- La₁₀Co₂InSn in I4/mmm, tetragonal: r2SCAN (remark: doubtful: the cell and its end members may not have kept one structure) mixing enthalpy with respect to P4/mmm La₅CoSn and P4/mmm La₅CoIn -0.959 meV per atom